MS0 predicts that a (11-20)-oriented rhombohedral intermetallic SrAuAg2 surface (R3m, #160) (film 7.0 angstroms in thickness) has a density of states within about 0.2 eV of the Fermi level of 0.357 states/eV per atom.